Computed values

When ordered Al0.75Ga0.25N (space group No. 215) is calculated with LDA (VWN) (remark: doubtful: it includes the strain energy of another functional's geometry), the E_mix (ref. AlN and GaN, both F-43m) is -0.136 meV per atom.